DFT results

InSbSeTe2, nanosheet, in the unit cell of BiSbTe2Se
functional: r2SCAN
remark: doubtful
E_vac − E_VBM: 5.7 eV

Bi3GaIn2S9, nanosheet
functional: r2SCAN
remark: doubtful
E_vac − E_VBM: 6.4 eV

BiO4PS4Ta2, nanosheet
functional: PBEsol
remark: doubtful
E_vac − E_VBM: 6.3 eV

W2Se3Te, sheet, +2.25% uniaxial strain in its plane, at right angles to a shortest lattice vector, other dimensions held
functional: PBE
remark: doubtful
E_vac − E_VBM: 5.2 eV

tin selenide, nanosheet, both in-plane lattice constants changed by +2.25%
functional: PBE
E_vac − E_VBM: 4.6 eV

Br2GeLa2, nanosheet, both in-plane lattice constants changed by +0.8%
functional: PBEsol
E_vac − E_VBM: 4.7 eV

BiSbSnTe4, nanosheet
functional: PBE+D3(BJ)
E_vac − E_VBM: 4.9 eV

CdMoO6Se, nanosheet, both in-plane lattice constants changed by +3%
functional: rSCAN
E_vac − E_VBM: 8.9 eV

GeSSe, nanosheet
functional: r2SCAN
remark: doubtful
E_vac − E_VBM: 6.1 eV

ordered W0.25Mo0.75O3, nanosheet
functional: HSE06
remark: doubtful
E_vac − E_VBM: 9.1 eV

Sb3InSe2Te4, sheet, +1.5% uniaxial strain in its plane, at right angles to a shortest lattice vector
functional: HSE06@PBE
remark: doubtful
E_vac − E_VBM: 5.2 eV

HfSnS4, sheet, on the lattice of TiSnS4
functional: r2SCAN
E_vac − E_VBM: 6.5 eV

ordered W0.5Mo0.5Se2, nanosheet, both in-plane lattice constants changed by -2%
functional: PW91
E_vac − E_VBM: 5.2 eV

BiSbSe3, nanosheet
functional: MS2
remark: doubtful
E_vac − E_VBM: 5.7 eV

germanium selenide, nanosheet, uniaxially strained by +2.25% along a shortest lattice vector, transverse dimensions unchanged
functional: r2SCAN
E_vac − E_VBM: 4.6 eV

ZrSeTe, sheet
functional: HSE06
remark: doubtful
E_vac − E_VBM: 6.1 eV

copper aluminum ditelluride, nanosheet
functional: PBEsol
E_vac − E_VBM: 4.5 eV

gallium(II) sulfide, nanosheet
functional: r2SCAN
E_vac − E_VBM: 6.5 eV

W2SSe3, sheet, -0.8% uniaxial strain in its plane, at right angles to a shortest lattice vector
functional: PBEsol
remark: doubtful
E_vac − E_VBM: 5.4 eV

BiGaGeSe4, nanosheet
functional: PBEsol
E_vac − E_VBM: 5.2 eV

ReNbS2Te2, sheet
functional: r2SCAN
remark: doubtful
E_vac − E_VBM: 4.5 eV

ordered Sb2Se1.5Te1.5, nanosheet, uniaxially strained by +2.25% along a shortest lattice vector, transverse dimensions unchanged
functional: PBEsol
E_vac − E_VBM: 5.3 eV

SnGeSb4Te8, sheet, +1.6% uniaxial strain in its plane, at right angles to a shortest lattice vector, other dimensions held
functional: HSE06
remark: doubtful: the k-points may have missed a band edge, or a crossing of bands
E_vac − E_VBM: 5.4 eV

BiGeSbSe4, nanosheet
functional: HSE06@PBE
E_vac − E_VBM: 5.8 eV